When Ni2CuAl (space group P4/mmm) is calculated with GGA-PBEsol, the resistivity at 300 K is 8.8 μΩ cm.

When orthorhombic ZrTa2C (space group Cmmm, No. 65) is calculated with r²SCAN+SOC, the density of states within about 0.2 eV of the Fermi level is 0.538 states/eV per atom and the mean Fermi velocity is 3.732 10⁵ m/s.